Simulation summary

formula  space group  system  theory  remark  result
wurtzite-stannite Cu2HgSiSe4  -  Fe substitutional on Si (Fe_Si), 1 out of 4  HSE06  -  computed largest gap near EF 0.811 eV; computed highest occupied to lowest unoccupied eigenvalue gap 0.000 eV; net spin magnetic moment per cell 4 μB; maximum site-projected spin moment 3.726 μB
Sr2CdO3  P-3m1  (10-10) surface, 6.1 Å film  HSE06  doubtful: the cells may differ in a second way, such as a distortion that only some of them made, so their differences needn't come from the stated change  computed bandgap 2.83 eV